DFT results

According to r²SCAN on HSE06 geometries, Si on Al's site next to Y on Al's site in α-Al2O3 (R-3c) (charge 0, spin 1/2, about C3 symmetry, nucleus: Si with 3 O at 1.71 Å, part of the defect and with the most spin) (remark: this charge is never the stable one; the isotropic part lacks core polarization) has an isotropic hyperfine interaction with the ²⁹Si nucleus of -1851 MHz and a ²⁹Si anisotropic hyperfine parameter b (with A∥ = a + 2b) of -50.2 MHz.
According to DFT (PBEsol), SrTiO$_3$ (perovskite, 8 f.u. cell, 6 Ca in place of Sr, 6 Zr in place of Ti) (one SQS supercell relaxed to zero stress, P1 symmetry, pseudocubic a ≤ b ≤ c) (remark: not checked against measurements) has a length of lattice vector a of 3.963 angstrom, a cell length b of 3.968 angstrom, a length of lattice vector c of 3.998 angstrom and a V/f.u. of 62.84 Å3.
At the DFT (r2SCAN) level, 2D Si$_2$STe (SnS prototype), top Si+S, bottom Si+Te (geometry optimization started from a polar phase) (remark: not checked against measurements; another form is lower than the polar one) shows a valence band edge referenced to the upper vacuum level of -5.001 eV and a CB edge position vs. top vacuum level of -3.702 eV.
According to r²SCAN ΔSCF on r²SCAN+rVV10 geometries, a C atom (bonded to 3 H and C; 2.0 Å above the adsorbate-free surface's top heavy atom; one of 2 alike) of intact adsorbed AlEt3 on bare β-Si$_3$N$_4$ (0001) surface (0.67 nm⁻² coverage) (remark: its lab check passed, but had no case like this; the surface is metastable, as it has a lower form; at best metastable, as a reacted form is lower) has a C 1s core ionization energy (relative to the vacuum level of the surface with no adsorbate, calibrated using one experimental peak) of 290.88 eV.
According to r²SCAN+rVV10, zinc blende Al$_{0.67}$Sc$_{0.33}$N co-doped with 2.08% Zn and 2.08% Si on the cation sites (0 GPa, Al$_{30}$Sc$_{16}$SiZnN$_{48}$ quasirandom supercell, single configuration) has an effective coordination of Si atoms of 4.0, an average bond length l$_{av}$ of Si of 1.788 angstrom, an effective coordination of N atoms of 3.8 and an average bond length l$_{av}$ of N of 1.946 angstrom.
According to hybrid DFT (HSE06), OH on S's site in free-standing monolayer GeS (puckered) (remark: such sites, shapes and spins missed their lab check) has a total magnetic moment (spin only) in charge state +1 of 0.0 μB, a total magnetic moment (spin only) in charge state 0 of 1 μB and a total magnetic moment (spin only) in charge state -1 of 0.0 μB.
At the r²SCAN molecular dynamics level, a recoil event initiated on the hafnium sublattice of hafnia (monoclinic baddeleyite, a < b < c, β = 99°, 7-fold coordinated by O, 192-atom cell at 0 K, recoil about 3° off [010] and 38° from the nearest bond direction, path passing 1.3 Å from the O atom 1.6 Å ahead, single trajectory at 42.8 eV recoil energy) shows a final N$_{int}$ + N$_{off}$-site + N$_{antisite}$ of 2, a number of same-species replacements of 0.00 and a final PKA distance d$_{final}$ from its starting site of 3.1 angstrom.
At the r²SCAN+rVV10 level, the reaction Si-C + H2S → Si-SH + H-C of one molecule with one Si-C bond in amorphous Si-O-C network in which 9% of the atoms are C and none are H (model stoichiometry Si$_{42}$C$_{10}$O$_{64}$) (at one 2.05 Å bond picked for a low transition state, with the attacked Si bonded to 2 O and 2 C, and the leaving C to 4 Si at angles of 100°, 101° and 113° to the bond, in the product) (remark: the glass is a bond-switching model) shows a Bader charge on Si at the site of attack of 2.88 e, a Bader charge q(C) of the leaving atom of -2.12 e, a Bader charge on the S atom of the molecule of -0.57 e and a q$_{Bader}$(transferred H) of 0.02 e.
At the r²SCAN+rVV10 level, a cluster of 4 palladium atoms on the otherwise adsorbate-free (110) face of rutile TiO$_2$ (lowest-energy structure found, unreacted with the surface) (remark: this method missed its lab check; depends on the slab's thickness) shows an energy per atom to break the cluster up completely into isolated adatoms on the surface of 0.85 eV, a dissociation energy for loss of one atom as an isolated adatom of 1.42 eV, an average energy per atom needed to remove all atoms of the cluster from the surface to vacuum as free atoms of 2.86 eV and an energy required to break up into separate 2- and 2-atom clusters on the surface of 1.95 eV.
According to HSEsol, the Ca$_\text{Ga}$–Fe$_\text{Ga}$ complex in wurtzite gallium nitride (ground-state structure at each charge state q) (remark: not checked against measurements) has a defect relaxation volume for q = 0 of 9.9 Å3, a strain derivative of the formation energy in charge state 0 under tensile biaxial strain in the (001) plane of -251 meV/%, a strain derivative of the defect formation energy for uniaxial stress along [100] (tensile strain positive), charge state 0, minimum over defect orientations of -89 meV/% and a strain derivative of the defect formation energy for uniaxial stress along [100] (tensile strain positive), charge state 0, maximum over defect orientations of -82 meV/%.
According to rev-vdW-DF2, the surface reaction SiH$_2$I$_2$* ⟶ SiHI$_2$* + H* over Si-terminated MnP-type RhSi (011) (b < a < c) bearing 12.6 Si per nm² of precoverage (A = 1.58 nm²) (remark: this method missed its lab check on clean surfaces' barriers; the search may have missed a lower arrangement of the layer) has a barrier height from the adsorbed reactant to the transition state of 0.29 eV, a reverse activation barrier from the separately adsorbed products of 1.10 eV and an energy of the activated complex relative to the reactant in the gas phase of -0.35 eV.
According to harmonic transition-state theory on r²SCAN+rVV10//rev-vdW-DF2, the reaction Ni(CH2CHCH2)(Cp)* → Ni(CH2CHCH2)* + (Cp)* on Si-terminated NiSi2(111) precovered with 7.8 Cl per nm² (1.15 nm² cell) (remark: the same calculation in rev-vdW-DF2 missed its lab check on clean surfaces' barriers; the surface itself rearranges; the layer rearranges into a higher form than its reference, and a lower one may exist; DFT didn't follow the whole path; may be too fast, as any rise to the separated fragments isn't counted) has a log10 of the rate constant of the forward reaction in s⁻¹ at 200 °C of -17.0, a log10 of the rate constant of the forward reaction in s⁻¹ at 300 °C of -12.0, a log10 of the rate constant of the forward reaction in s⁻¹ at 400 °C of -8.4 and a base-10 logarithm of the reaction probability per incident gas molecule at 300 °C, if not blocked by the layer of -23.0.
At the DFT (PBEsol) level, a K$_\text{i}$ center in α-quartz germania (at the lowest point of the migration energy curve) (remark: not checked against measurements) shows a ΔV$_{rel}$ (q = +1, E$_F$ = E$_V$) of 33.1 Å3 and a relaxation volume for q = +1, E$_F$ at the CBM of 38.1 Å3.
According to hybrid DFT (HSE06), a Co$_\text{Si}$ center in sinoite (disilicon dinitride oxide) (charge +1, spin 3, about C1 symmetry, nucleus: Co with 1 O at 1.74 Å and 3 N at 1.80 to 1.91 Å, part of the defect and with the most spin) (remark: not checked against measurements) has a ⁵⁹Co nuclear quadrupole coupling constant of 85.9 MHz and an EFG asymmetry parameter η of 0.69.
According to r²SCAN+rVV10, HBr adsorbed on the hydroxylated (-111) surface of monoclinic ZrO$_2$ carrying 2.3 terminal OH, 2.3 bridging OH and 2.3 H$_2$O per nm² (adsorbed as the whole molecule, 0.75 per square nanometre) (remark: not checked against measurements; at best metastable, as a reacted form is lower in r2SCAN+rVV10) has an energy of adsorption, negative when adsorption is favorable of -0.43 eV.
At the ωB97X-D3(BJ) level, the TS of the protolysis TaF$_5$(g) + PH$_3$(g) → Ta(PH$_2$)F$_4$(g) + HF(g) (singlet-state reaction) shows a distance between the H and F atoms of the bond being made of 1.12 angstrom and a MBO(H···F) for the bond being formed of 0.50.
At the rev-vdW-DF2 level, an ordered monolayer of the phosphonic acid C7H9O3P (R-PO(OH)2 → RPO3H* + ½ H2, R = benzyl) on (111) face of bare rhodium (remark: this kind of calculation missed its lab check) shows an optimal packing density among 3.22, 4.02 and 4.6 (lowest energy per molecule) of 3.22 molecules/nm².
According to DFT (r2SCAN), a threefold-coordinated Si atom bonded to two O and one Si near the interface of SiO$_2$ on Si$_{0.75}$Ge$_{0.25}$(110) strained to the in-plane lattice constant of Si (1.4 Å into the amorphous SiO2 from interface 1, total charge 0, reaction: Si• + H2S → Si-SH + H) (remark: one path at one site in one model; the bonds that change differ from those named; the released atom ends up bonded, not free; may include a change elsewhere in the stack; not checked against measurements) has a relative energy of the initial state (zero: separated neutral dangling bond and H$_2$S gas molecule) of 0.58 eV, a transition-state energy relative to the isolated neutral dangling bond and gas-phase H$_2$S of 0.78 eV and an energy of the reaction-path end point relative to the neutral dangling bond and H$_2$S at infinite separation of -0.75 eV.
According to PBEsol on r²SCAN geometries, vacancy-assisted lithium migration in Ta$_2$AlC (P6$_3$/mmc) (Al-site substitutional–vacancy pair, vacancy also on the Al site) (remark: the same calculation in r2SCAN missed its lab check) has an E$_a$ for diffusion at constant c$_v$ of 0.95 eV.
According to HSE06 on r²SCAN geometries, an O atom (bonded to 3 In and 1 Zn; 3.34 Å from the defect) at an O vacancy holding one H (charge -1; as H on metal; the missing O was bonded to 1 In, 1 Ga and 2 Zn; nearest metals Ga at 1.8 Å, Zn at 2.1 Å, In at 2.4 Å, Zn at 2.7 Å and Ga at 3.2 Å) in amorphous oxide with a metal composition of In:Ga:Zn = 3:2:1 (remark: such values missed their lab check; a learned potential made the glass; it may ionize in a larger cell; metals trap two of the electrons, and in HSE06 such forms are almost never as stable as charge +1) has a C_Q(¹⁷O) of -1.71 MHz.
At the r²SCAN+rVV10 level, the etch step *Ru + *OH + HBr(g) → *Ru-Br + H2O(g) (HBr turning OH into H2O; once the site has reacted with 1 HBr) on clean RuO$_2$(110) (cell area 1.18 nm²) (remark: not checked against measurements; r2SCAN+rVV10's magnetism here may be an artefact) shows a ΔE (separated reactants → separated products) of 0.70 eV, a minimum ΔE$_{rxn}$ over the sites sampled (separated reactants → separated products) of -0.26 eV and a reaction energy to the adsorbed products, referenced to the separated reactants, excluding desorption of -1.72 eV.
According to optB86b-vdW on r²SCAN geometries, vacancy-assisted cadmium migration in zirconium nitride (Fm-3m) (Zr-site substitutional–vacancy pair, vacancy also on the Zr site) (remark: the same calculation in r2SCAN missed its lab check) has an E$_a$ for diffusion at constant c$_v$ of 3.98 eV.
At the DFT (PBEsol) level, the band of the Si-H stretch of SiH bonded to three Si (3 modes per cell) at the reacting site before the step Si-H* + Hf(NEt2)4 → Si-Hf(NEt2)3* + HNEt2 on Si(100)-(2×1)-H phase with all dimers doubly occupied as H–Si–Si–H (simulation cell of 1.2 nm²) shows a bond length averaged over the stretching bonds of 1.506 angstrom.
According to r²SCAN ΔSCF on r²SCAN+rVV10 geometries, an O atom (bonded to C, and to Cu of the surface; accepting an H bond from O) of intact adsorbed acetylacetone (enol) on bare Cu(100) (coverage 0.99 per nm²) (remark: its lab check passed, but had no case like this) has an O 1s core-level binding energy (CLBE, Fermi-level reference, aligned to one measured peak) of 530.76 eV.
According to DD-PBE0 on HSE06 geometries, Fe on La's site in hexagonal La2O3 (P-3m1) (charge +1, spin 3, about Cs symmetry, nucleus: La with 7 O at 2.32 to 2.73 Å, 3.38 Å from the atom with the most spin, mean of 2 alike) (remark: hardly checked against measurements for such a metal; the isotropic part lacks core polarization) has an A$_{iso}$(¹³⁹La) of 4.47 MHz and an axial component T of the ¹³⁹La A-tensor (A∥ = a$_{iso}$ + 2T) of 0.66 MHz.
At the hybrid DFT (HSE06) level, vacant O site near the boundary between HfO$_2$ and GaN(0001) (HfO$_2$/GaN interface #1 (Ga-polar, (0001)), 0.8 Å on the amorphous HfO$_2$ side) (remark: one site in one model; a metastable level; includes a wider rearrangement of the stack; this method missed its lab check) shows an E(+1/0) − E$_V$, with E$_V$ of GaN of 2.01 eV.
At the r²SCAN ΔSCF on HSE06 geometries level, an O atom (bonded to 3 Hf at 1.99 to 2.68 Å; 2.5 Å from the defect's centre; 3.3 Å into the amorphous HfO2 from the SiO2/HfO2 interface nearest the channel's upper face) at an O vacancy (charge 0; 1.6 Å into the amorphous HfO2 from the SiO2/HfO2 interface nearest the channel's upper face) in a stack of HfO$_2$/SiO$_2$ gate stack on Si(001) (remark: atoms' shifts narrowly missed their lab check; one small model of the interface; atoms move off their sites; the defect has rebonded away from its first site; without the defect, a final state kept from drawing electrons into an empty level) shows a ΔE$_B$(O 1s) relative to the same atom in the defect-free system of -0.83 eV.
According to PBEsol ΔSCF on r²SCAN+rVV10 geometries, a C atom (in C4H10Ga; bonded to 3 H and C; one of 2 alike) of reacted GaEt3 (split into C4H10Ga (on Al) and C2H5 (on Al)) on clean (111) surface of aluminum (0.91 nm⁻² coverage) (remark: its lab check passed, but had no case like this; other products may be lower) has a C 1s core-level binding energy (CLBE, Fermi-level reference, aligned to one measured peak) of 284.74 eV.
At the r²SCAN+rVV10 level, a shorted capacitor of polar (Pca21) Hf0.5Zr0.5O2 (111) between Ru(0001) electrodes (6 cation planes thick, ordered alloy, hcp Ru strained to fit the film, abrupt single-domain model, polarization counted from cubic fluorite, with Mg in place of all the outermost cations and 1 O removed for each outermost cation at its top interface, polarized toward the top interface, at the interface that the polarization points away from) (remark: not checked against measurements) shows an out-of-plane separation Δz between the film's outermost cations and the electrode's terminating plane of 2.89 angstrom, an electrode rumpling (first atomic layer) of 0.15 angstrom, a Bader charge summed over the near half of the electrode, per interface area of 1.35 e/nm², a mean Bader charge on the outermost oxygen atoms of the film of -1.25 e and a maximum height of the film's O atoms above its outermost cation plane of 0.98 angstrom.
According to r²SCAN+rVV10, OH adsorbed on hydroxylated MgO(111), with 13.1 bridging OH per nm² (adsorbed as the whole molecule, 1.09 per square nanometre) (remark: the gap nearly closes, so it's sensitive to the cell and method) has a q$_{ads}$ (Bader, net) of -0.57 e, a vacuum energy level shift on adsorption of 1.34 eV and a magnitude of the net Hirshfeld spin moment on the adsorbate of 0.31 μB.
At the r²SCAN+rVV10 level, the reaction Ge2H6(g) → GeH3* + GeH3* (dissociative adsorption) at the two atoms of one dimer (bare Si and bare Si) on otherwise H-terminated Si$_{0.75}$Ge$_{0.25}$(001)-(2×1) (surface supercell of 2.41 nm²) (remark: one random arrangement of the alloy; other bonds change too; the product isn't quite the equation's) shows a ZPE(product) − ZPE(separated reactants) of -0.03 eV.
At the PBEsol (partly with r²SCAN force constants) + T-matrix and Boltzmann transport level, a Pt$_\text{i}$ center in zinc-blende indium phosphide (neutral point defects, number density 1·10²⁰ cm⁻³) (remark: the same calculation in r2SCAN missed its lab check; from a small supercell, whose images affect the defect strongly; rough, as an atom is too loosely held to be harmonic) shows a mean phonon scattering rate at 0.5 THz due solely to defect-induced IFC changes of 0.32 ns⁻¹, a mean phonon scattering rate at 1 THz due solely to defect-induced IFC changes of 54 ns⁻¹, a mean phonon scattering rate at 1.5 THz due solely to defect-induced IFC changes of 110 ns⁻¹, a mean phonon scattering rate at 2 THz due solely to defect-induced IFC changes of 79 ns⁻¹ and a mean phonon scattering rate at 3 THz due solely to defect-induced IFC changes of 73 ns⁻¹.